DFT results

We ran DFT-LDA on a phosphorus dopant on an oxygen site (P(O)) in hexagonal ZrO (P-62m) (1 in 18) (remark: doubtful: it includes the strain energy of another functional's geometry) and found that its substitution energy is 5.73 eV. We ran DFT (PBEsol) on a neutral vacancy on the boron sublattice (V(B)) in Pt7CaBa2B2 (C2/m) (36-atom cell, from the pure elements) and found that its defect formation energy is 1.37 eV.